[LAK on r2SCAN geometries] low-density a-InGaZnO4 model with ρ = 5.24 g·cm⁻³, Zn atom (bonded to 4 O; 3.29 Å from the defect) at interstitial H (charge +1; as a hydroxyl; nearest metals Zn at 2.4 Å, In at 2.6 Å, Zn at 2.6 Å, Zn at 2.8 Å and In at 2.9 Å) (remark: such values missed their lab check; a learned potential made the glass): ⁶⁷Zn C_Q = 21.0 MHz